{"formula": "monoclinic HfO2", "sg": "P21/c", "case": "In at the Hf position neighboring Zr at the Hf position, charge +1, spin 1, about C1 symmetry, nucleus: Hf with 7 O at 2.07 to 2.19 Å, 3.71 Å from the atom with the most spin", "xc": "DD-PBE0 on HSE06 geometries", "net spin within the atom's Voronoi cell [electrons]": -0.017}